First-principles data

formula & system & theory & remark & ⁶⁷Zn principal hyperfine coupling constant (smallest in magnitude) [MHz] & ⁶⁷Zn principal hyperfine coupling constant (intermediate in magnitude) [MHz] & principal component of A(⁶⁷Zn) with the largest absolute value [MHz] \\
\hline
zinc oxide & point defect Co$_{\mathrm{Zn}}$, charge 0, spin 3/2, about C3v symmetry, nucleus: Zn with 4 O at 1.97 to 1.98 Å, 3.21 Å from the atom with the most spin, mean of 3 alike & HSE06 & the isotropic part lacks core polarization & 0.13 & 0.30 & 0.66 \\